At the LDA level, Cr2 Tl1 (I4/mmm) (remark: without LO-TO splitting) shows an ω_max(Γ) of 340 cm^-1.
At the r²SCAN level, Cd4 Hg1 S1 Te4 (R3m) ((0001) plane strained biaxially by +1.6%) shows an out-of-plane strain ε_⊥ for the (0001) orientation of -1.285 %.
According to r²SCAN, Pt1 S1 Si1 (Pca2_1) (under 5 GPa pressure) has a static relative permittivity of 17.2.
According to optPBE-vdW, Hg3 S2 Se1 Te1 Zn1 (Cm) has a frequency of the highest optical mode at Γ in the computed cell of 259.6 cm^-1 and an energy of mixing ΔE_mix (reference states: Hg3ZnS3Te and Hg3ZnSe3Te, both in space group R3m) of 2.272 meV/atom.
At the r²SCAN level, Al1 Ga4 In1 Sb6 (P3m1) shows a frequency of the lowest Γ-point optical mode (negative values denote imaginary frequencies) of 27.03 cm^-1, a mean κ_lat (T = 300 K) of 14.92 W/m·K, a κ_L perpendicular to c at 300 K of 17.40 W/m·K and a mean phonon thermal conductivity κ_ph at 300 K, excluding phonon-isotope scattering of 15.14 W/m·K.
According to PBEsol+D3, Be1 Cd2 Mg1 Se2 Te2 (Cmm2) has a harmonic average of the effective mass of holes over crystal directions of 0.270 m_e.
According to HSE06, perovskite Ti3AlC has a calculated E_g of 0.00 eV.
At the PBEsol+U level, As3 Mg2 P1 (Cmc2_1) shows a mean atomic volume of 24.3 Å³/atom.